{"formula": "initially bare α-Al2O3(1-102) slab carrying 1.6 adsorbed HBr per nm²", "case": "1.22 nm² cell", "xc": "rev-vdW-DF2//r²SCAN+rVV10", "vacuum potential energy step change from the unmodified surface, relative to the deep-slab potential [eV]": 0.92}
{"formula": "hydroxylated monoclinic HfO2(001), with 7.6 bridging OH per nm², after replacing 1.9 OH per nm² by Br", "case": "1.05 nm² cell", "xc": "rev-vdW-DF2//r²SCAN+rVV10", "vacuum potential energy step change from the unmodified surface, relative to the deep-slab potential [eV]": 0.38}
{"formula": "Si(100)-p(2×2) + 13.5 I/nm², adsorbed on the bare buckled-dimer surface", "case": "1.18 nm² cell", "xc": "RPBE//r²SCAN+rVV10", "remark": "a rebuilt layer, which a real surface needn't reach; r2SCAN+rVV10 missed its lab check on level shifts", "vacuum potential energy step change from the unmodified surface, relative to the deep-slab potential [eV]": 0.55}
{"formula": "(0001) face of β-Si3N4 (6.0 NH2 + 6.0 NH per nm²) after adsorption of 0.7 HF per nm²", "case": "1.50 nm² cell", "xc": "HSE06//r²SCAN+rVV10", "vacuum potential energy step change from the unmodified surface, relative to the deep-slab potential [eV]": 0.27}
{"formula": "bixbyite-type Y2O3(111) prehydroxylated with 3.1 OH/nm² in bridge sites, after uptake of 1.0 HCl/nm²", "case": "1.94 nm² cell", "xc": "RPBE//r²SCAN+rVV10", "remark": "a rebuilt layer, which a real surface needn't reach", "vacuum potential energy step change from the unmodified surface, relative to the deep-slab potential [eV]": 0.31}
{"formula": "initially adsorbate-free anatase TiO2(001) with 7.0 O per nm² swapped for S", "case": "1.28 nm² cell", "xc": "rev-vdW-DF2//r²SCAN+rVV10", "remark": "the starting surface has a lower form", "vacuum potential energy step change from the unmodified surface, relative to the deep-slab potential [eV]": 1.20}
{"formula": "HCl-covered Ge(110):H (one H atop each top-layer Ge atom, 2.2 adsorbed HCl per nm²)", "case": "1.36 nm² cell", "xc": "RPBE//r²SCAN+rVV10", "remark": "a rebuilt layer, which a real surface needn't reach; r2SCAN+rVV10 missed its lab check on level shifts", "vacuum potential energy step change from the unmodified surface, relative to the deep-slab potential [eV]": 0.55}
{"formula": "H-terminated Si0.5Ge0.5(100)-(2×1) (one H per dimer atom) after adsorption of 19.6 O atoms/nm²", "case": "1.23 nm² cell", "xc": "r²SCAN+rVV10", "remark": "a rebuilt layer, which a real surface needn't reach; one random arrangement of the alloy; this method missed its lab check on level shifts", "vacuum potential energy step change from the unmodified surface, relative to the deep-slab potential [eV]": 0.42}
{"formula": "a rearranged form of α-cristobalite SiO2(101) with NH2, after adsorbing 1.2 HF per nm²", "case": "1.63 nm² cell", "xc": "r²SCAN+rVV10", "remark": "the surface is metastable, as it has a lower form", "vacuum potential energy step change from the unmodified surface, relative to the deep-slab potential [eV]": 0.33}
{"formula": "initially clean monoclinic WO3(001) with 1.8 × 10¹⁴ O atoms per cm² replaced, each by 2 Br atoms", "case": "1.08 nm² cell", "xc": "rev-vdW-DF2//r²SCAN+rVV10", "vacuum potential energy step change from the unmodified surface, relative to the deep-slab potential [eV]": 0.10}
{"formula": "GaAs (110) surface, bare before adsorption, with 8.9 × 10¹⁴ O atoms/cm² adsorbed", "case": "1.35 nm² cell", "xc": "r²SCAN+rVV10", "remark": "a rebuilt layer, which a real surface needn't reach; this method missed its lab check on level shifts", "vacuum potential energy step change from the unmodified surface, relative to the deep-slab potential [eV]": 0.12}
{"formula": "AlN(10-10), with one NH2 on each top Al and one H on each top N, after replacing 1.1 NH2 per nm² by Br", "case": "0.93 nm² cell", "xc": "r²SCAN+rVV10", "vacuum potential energy step change from the unmodified surface, relative to the deep-slab potential [eV]": 0.50}
{"formula": "initially clean rutile GeO2(110) with 1.9 adsorbed HF molecules per nm²", "case": "1.07 nm² cell", "xc": "HSE06//r²SCAN+rVV10", "remark": "sensitive to the slab's thickness", "vacuum potential energy step change from the unmodified surface, relative to the deep-slab potential [eV]": -0.23}
{"formula": "reconstruction of the F-bearing fluorinated (10-10) face of hexagonal wurtzite ZnO, after HF adsorption (6.0 molecules nm⁻²)", "case": "1.34 nm² cell", "xc": "r²SCAN+rVV10", "remark": "a rebuilt layer, which a real surface needn't reach", "vacuum potential energy step change from the unmodified surface, relative to the deep-slab potential [eV]": -0.55}
{"formula": "GaN(10-10) with one OH on each top Ga and one H on each top N, after 1.0 OH per nm² are replaced by F", "case": "0.99 nm² cell", "xc": "r²SCAN+rVV10", "vacuum potential energy step change from the unmodified surface, relative to the deep-slab potential [eV]": 0.22}
{"formula": "diamond(100)-(2×1), with one H on each dimer atom, after replacing 11.9 H per nm² by F", "case": "1.01 nm² cell", "xc": "HSE06//r²SCAN+rVV10", "remark": "r2SCAN+rVV10 missed its lab check on level shifts", "vacuum potential energy step change from the unmodified surface, relative to the deep-slab potential [eV]": 3.49}
{"formula": "H-terminated 4H-SiC(000-1) (one H per top C) with 12.2 H per nm² replaced by Cl", "case": "0.98 nm² cell", "xc": "HSE06//r²SCAN+rVV10", "remark": "a rebuilt layer, which a real surface needn't reach; on the hexagonally stacked one of this polytype's two terraces; r2SCAN+rVV10 missed its lab check on level shifts", "vacuum potential energy step change from the unmodified surface, relative to the deep-slab potential [eV]": 2.85}
{"formula": "surface obtained from bare rutile SnO2(110) by removing 4.7 O per nm² and incorporating 2 Br for every O lost", "case": "1.29 nm² cell", "xc": "r²SCAN+rVV10", "remark": "sensitive to the slab's thickness", "vacuum potential energy step change from the unmodified surface, relative to the deep-slab potential [eV]": -0.69}
{"formula": "initially bare α-MoO3(010), after adsorbing 7.0 HCl per nm²", "case": "1.29 nm² cell", "xc": "RPBE//r²SCAN+rVV10", "remark": "a rebuilt layer, which a real surface needn't reach; the slab may be too thin", "vacuum potential energy step change from the unmodified surface, relative to the deep-slab potential [eV]": -0.62}